Calculated properties

revPBE+D3(BJ) predicts that a sheet of Zn₂PBr (remark: doubtful: it includes the strain energy of another functional's geometry) has a formation energy from the elements of -0.26 eV per atom.